Calculations on Ir$_{14}$PtAl$_3$ intermetallic (Cmmm, no. 65) (intermediate defect pair) with HISS yield a DOS near E$_F$ (about ±0.4 eV) of 0.552 states/eV per atom.
Calculations on a tungsten-on-titanium substitution (next to 4 Co, 1 Ir and 9 Ti) in Ti$_4$IrCo intermetallic (P4/mmm, no. 123) (1-in-16 replacement) with optB86b-vdW (remark: doubtful: it includes the strain energy of another functional's geometry) yield a ΔE$_{sub}$ of 0.6 eV.
Calculations on TiTaWAl intermetallic (P4mm, no. 99) with r2SCAN+SOC yield a DOS near E$_F$ (about ±0.2 eV) of 0.511 states/eV per atom and an average electron speed at the Fermi level of 3.198 10⁵ m/s.
Calculations on a neutral titanium-site vacancy in D019 Al$_3$Ti (supercell of 48 atoms) with hybrid DFT (HSE06) yield a DOS near E$_F$ (about ±0.4 eV) of 0.329 states/eV per atom.
With hybrid DFT (HSE06), we obtain for CrMn$_2$C (chromium manganese carbide) (Cmcm, no. 63) a DOS near E$_F$ (about ±0.2 eV) of 0.572 states/eV per atom.
With DFT-PBEsol, we obtain for Cr substituting for Re in Li2ReO3 (R-3c) (1 in 8) (remark: doubtful) a ΔE$_{sub}$ of -3.3 eV.
Calculations on an antimony-on-tin substitution (next to 3 Se and 3 Te) in Pb$_4$SeSn$_2$Te$_5$ (P3m1, no. 156) (1-in-6 replacement) with hybrid DFT (HSE06) yield a theoretical width of the largest electronic gap close to E$_F$ of 0.668 eV and a theoretical E$_{LUMO}$ − E$_{HOMO}$ of 0.000 eV.
With DFT-PBEsol, we obtain for Li2BaTiO4 (I-42m) a unit-cell parameter a of 5.412 angstrom and a c-axis length of 7.111 angstrom.
Calculations on CLu$_8$NO$_6$ (Fm$\bar{3}$m, no. 225) with hybrid DFT (HSE06) yield a DOS near E$_F$ (about ±0.4 eV) of 0.225 states/eV per atom, a Hill-averaged shear modulus G$_H$ of 116.5 GPa, an isotropic Young's modulus in the Voigt–Reuss–Hill (VRH) scheme of 282.6 GPa, a Γ-point frequency of the computational cell's topmost phonon branch of 547.5 1/cm, a formation energy referenced to the Pm$\bar{3}$m phases of Lu$_4$NO$_3$ and Lu$_4$CO$_3$ of -4.231 meV per atom and a ν (Hill average) of 0.213.
Calculations on Ag$_3$Cu$_7$ intermetallic (Pmmm, no. 47) with DFT (r2SCAN) yield a unit-cell parameter a of 2.846 angstrom, a unit-cell edge length b of 2.919 angstrom, a c-axis length of 15.93 angstrom, a mass per unit volume of 9.645 g/cm³, a mean NN distance of 2.544 angstrom and a shortest interatomic distance of 2.459 angstrom.
With hybrid DFT (HSE06), we obtain for the (001) surface plane of Pt$_2$Cu intermetallic (Cmcm, no. 63) (film 9.7 angstroms in thickness) a DOS near E$_F$ (about ±0.2 eV) of 0.523 states/eV per atom.
With DFT (LDA), we obtain for a bromine-on-sulfur substitution in a sheet of PSYZn (1-in-8 replacement) (remark: doubtful) a work function Φ of 4.9 eV.
Calculations on Ag$_{11}$AuSn$_4$ intermetallic (Pmmm, no. 47) (intermediate defect pair) with HSE03 (remark: doubtful: it includes the strain energy of another functional's geometry) yield a binding energy E$_b$ of the defect pair (negative for attraction) of -0.020 eV.
With hybrid DFT (HSE06), we obtain for a neutral oxygen-site vacancy (site 1 of 2) in ClH$_2$LuO$_2$ (P2$_1$/m, no. 11) (supercell of 24 atoms) a mean radial shift ⟨Δr⟩ of the defect's first neighbours (negative if inward) of -1.081 angstrom and a greatest distance moved by any host atom of 1.081 angstrom.
With hybrid DFT (HSE06), we obtain for the (001) surface plane of K$_2$IrO$_4$ (potassium iridium oxide) (C2/m, no. 12) (film 17.4 angstroms in thickness) a magnetic moment of 0.1 μ_B/atom.
Calculations on the (110) surface plane of RuCoCu$_2$ intermetallic (P4/mmm, no. 123) (film 5.3 angstroms in thickness) with hybrid DFT (HSE06) (remark: doubtful: it includes the strain energy of another functional's geometry) yield a surface energy per unit area of 1.7 J/m2.
With hybrid DFT (HSE06), we obtain for a neutral Sc-on-Ir antisite in Sc3IrO7 (C2221) (44-atom cell) (remark: not the ground state) a total spin magnetic moment of the cell of 8 μ_B and a maximum local spin moment of 1.328 μ_B.
With DD-RSH-CAM, we obtain for a molybdenum-on-cadmium substitution in zincblende CdTe (F$\bar{4}$3m, no. 216) (1-in-16 replacement) (remark: doubtful: a missing or small moment may come from starting with too little spin, or none) a theoretical width of the largest electronic gap close to E$_F$ of 0.870 eV, a theoretical E$_{LUMO}$ − E$_{HOMO}$ of 0.335 eV, a total spin magnetic moment of the cell of 2 μ_B and a maximum local spin moment of 2.486 μ_B. Experiment gives undoped CdTe (sphalerite, F-43m) a band gap of 1.5 eV (at Γ).
Calculations on HfS$_2$SeSnTe$_3$Zr (Cm, no. 8) with DFT (LDA) (remark: doubtful: it includes the strain energy of another functional's geometry) yield a formation energy referenced to the P1 phases of HfZr$_2$S$_2$Te$_3$Se and HfSn$_2$S$_2$Te$_3$Se of -11.45 meV per atom.
Calculations on a bismuth-on-germanium substitution in α-quartz GeO$_2$ (P3$_1$21, no. 152) (1-in-9 replacement) with r2SCAN+D3(BJ) yield a ΔE$_{sub}$ of 3.7 eV.
With hybrid DFT (HSE06), we obtain for C$_2$HfN$_2$Zr$_3$ (C2/m, no. 12) a theoretical electronic band gap of 0.0 eV.
With DFT (r2SCAN), we obtain for a cobalt-on-bismuth substitution in tetragonal scheelite BiO$_4$V (I4$_1$/a, no. 88) (1-in-4 replacement) a ΔE$_{sub}$ of 2.7 eV.
Calculations on PdZn$_8$ intermetallic (I4/mmm, no. 139) with hybrid DFT (HSE06) (remark: doubtful: it includes the strain energy of another functional's geometry) yield a formation energy from the elements of -0.2 eV/atom.
Calculations on the (001) surface plane of IrCo$_8$ intermetallic (I4/mmm, no. 139) (film 7.0 angstroms in thickness) with DFT-PBEsol yield a magnetic moment of 1.6 μ_B/atom.
With DFT (LDA), we obtain for Ti$_4$Pd$_4$Zn intermetallic (I4/mmm, no. 139) (remark: doubtful: it includes the strain energy of another functional's geometry) a formation energy from the elements of -0.5 eV/atom.
Calculations on Ga substituting for Zn (site 2 of 2) in BaPdZn2 (R3m) (1 in 16) with r2SCAN+SOC yield a ΔE$_{sub}$ of -0.3 eV.
With hybrid DFT (HSE06), we obtain for Co2Pt2Ni5 (C2/m) (remark: doubtful: it relaxed to a cell whose proportions differ from the given one's by over 8%) a magnetic moment of 1.1 μ_B/atom.
With DFT (r2SCAN), we obtain for the (110) surface of Rh2CoAl (Fm-3m) (8.3 Å film) a work function Φ of 4.8 eV.
With HSEsol, we obtain for a sheet of HgNO3I (Pnma) (2 layers) an ionization energy of 7.7 eV.
Calculations on the (10$\bar{1}$0) surface plane of ScNi$_3$Ga$_2$ intermetallic (P6$_3$/mmc, no. 194) (film 7.0 angstroms in thickness) with DFT (r2SCAN) yield a work function Φ of 4.6 eV.
Calculations on the (001) surface plane of Sc$_6$MnGa$_5$ intermetallic (Immm, no. 71) (film 6.9 angstroms in thickness) with DFT (r2SCAN) yield a DOS near E$_F$ (about ±0.2 eV) of 0.638 states/eV per atom.
With hybrid DFT (HSE06), we obtain for a nitrogen-on-oxygen substitution (site 2 of 2) in Ba$_3$Fe$_2$O$_5$Te (P4/mmm, no. 123) (1-in-15 replacement) (remark: not the ground state) a total spin magnetic moment of the cell of 29.66 μ_B and a maximum local spin moment of 4.049 μ_B.